First-principles data

crystal, symmetry, theory, remark, result
Ca₂TiSnO₆, "Pmm2, orthorhombic", HSE06, -, calculated E_gap 4.29 eV
Hf₂Nb, "P3̄m1, trigonal", PET-OMat-S (machine-learned potential), without LO-TO splitting, maximum zone-center phonon frequency (no LO-TO splitting) 188 cm-1